Calculated properties

Within r2SCAN+rVV10, monoclinic Zn2Sn2SbP3 (space group No. 5) is found to have a maximum directional lattice thermal conductivity at 300 K from the Boltzmann transport equation with r2SCAN of 20.07 W/mK.